{"formula": "shorted parallel-plate capacitor made of (0001)-oriented WZ Al0.67Sc0.33N and (111)-oriented, titanium-terminated TiN electrodes", "case": "8 cation planes thick, ordered alloy with zigzag chains of the rarer cation, at -2% biaxial strain, rock-salt TiN strained to fit the film, abrupt single-domain model, at the interface that the polarization points away from", "xc": "r2SCAN+rVV10", "remark": "not checked against measurements; the electrode is strained by up to 7.5%", "areal density of contacts from the film's N to the electrode's Ti [per nm²]": 26.4, "shortest length of contacts from the film's N to the electrode's Ti [Å]": 2.18, "mean length of contacts from the film's N to the electrode's Ti [Å]": 2.28, "areal density of contacts from the film's Al to the electrode's Ti [per nm²]": 15.1, "shortest length of contacts from the film's Al to the electrode's Ti [Å]": 2.66, "mean length of contacts from the film's Al to the electrode's Ti [Å]": 2.89}